First-principles data

Formula; System; Theory; Remark; Result
amorphous HfO2 surface with an OH density of 6.7 nm⁻²; "reaction O-H* + Hf(NMe2)4 → O-Hf(NMe2)3* + HNMe2 (Hf(NMe2)4 = tetrakis(dimethylamido)hafnium) at a full inhibitor layer of 1-octanethiol (bound by OctSH + OH* → C8H17S* + H2O; 4.2 per nm²), supercell area of 1.19 nm²"; optB88-vdW//r2SCAN+rVV10; "not checked against measurements; from a constrained structure, not a true saddle; one patch of a glass that a learned potential made"; "E_TS − E(separated reactants) 4.55 eV; activation barrier relative to the adsorbed state 5.45 eV; shift of the transition-state energy by the inhibitor, inhibited less uninhibited surface, each at its best site 6.56 eV"
Ru(0001) (clean surface); "reaction Ru(tmm)(CO)3 → Ru(tmm)(CO)3* (between the inhibitors; Ru(tmm)(CO)3 = tricarbonyl(trimethylenemethane)ruthenium) at a full inhibitor layer of butyl(dimethylamino)dimethylsilane (bound by SiMe2(nBu)(NMe2) → SiC8H20N* + ½ H2; 1.9 per nm²), supercell area of 1.57 nm²"; r2SCAN+rVV10; "not checked against measurements; the inhibitors move aside, over an unknown barrier; the top may be a constrained point on the way into the layer"; "E_TS − E(separated reactants) -0.08 eV; activation barrier relative to the adsorbed state 0.23 eV"